First-principles data

According to r2SCAN meta-GGA, an O atom (bonded to 2 Ga and 1 Zn; 3.56 Å from the defect) at an O vacancy (charge +2; the missing O was bonded to 2 In, 1 Ga and 1 Zn; nearest metals Zn at 1.9 Å, Ga at 2.0 Å, In at 2.3 Å, In at 3.1 Å and In at 3.6 Å) in amorphous InGaZnO4 of low density (5.24 g/cm³) (remark: such values missed their lab check; a learned potential made the glass; includes a lasting rearrangement of the glass) has a ¹⁷O quadrupolar coupling constant C_Q of 5.16 MHz and an EFG asymmetry parameter η of 0.17. According to r2SCAN meta-GGA, an O atom (bonded to 2 In and 1 Zn; to 2 In, 1 Ga and 1 Zn without the defect; 1.69 Å from the defect) at an O vacancy (charge +2; the missing O was bonded to 2 In and 2 Zn; nearest metals Zn at 1.9 Å, In at 2.2 Å, In at 2.3 Å, Zn at 2.5 Å and In at 3.6 Å) in amorphous multicomponent oxide with In, Ga and Zn cations in a mole ratio of 3:1:2 (remark: such values missed their lab check; a learned potential made the glass) has a ¹⁷O quadrupolar coupling constant C_Q of -1.84 MHz and an EFG asymmetry parameter η of 0.41. According to HSE06 on r2SCAN geometries, an O atom (bonded to 2 In, 1 Ga and 1 Zn; to 2 In and 1 Zn without the defect; 3.42 Å from the defect) at interstitial H (charge -1; as a hydroxyl; nearest metals Zn at 2.5 Å, Ga at 2.5 Å, Zn at 2.5 Å, In at 2.6 Å and In at 2.8 Å) in amorphous multicomponent oxide with In, Ga and Zn cations in a mole ratio of 3:1:1 (remark: such values missed their lab check; a learned potential made the glass; it may ionize in a larger cell; metals trap two of the electrons, and in HSE06 such forms are almost never as stable as charge +1; includes a lasting rearrangement of the glass) has a ¹⁷O quadrupolar coupling constant C_Q of 3.22 MHz.